Calculated properties

SiO₂ film on the Si(001) substrate in model 2, Si atom (bonded to 1 F at 1.60 Å, 1 O at 1.64 Å and 2 Si at 2.35 to 2.37 Å; bonded to the added F; 2.7 Å into the Si from the interface) at a regular Si-Si bond with added 2 F (charge 0; 1.1 Å into the Si from the interface) in a stack; PBEsol ΔSCF on HSE06 geometries (remark: atoms' shifts narrowly missed their lab check; one small model of the interface; the frozen core made Si's shifts 12% too large in test molecules); Si 2p CLS vs. the same atom with the defect absent: 0.89 eV; Si 2p core-level shift in the initial-state approximation, with respect to the same atom in the absence of the defect: 0.45 eV; final-state component of the Si 2p CLS vs. the same atom in the defect-free cell: 0.44 eV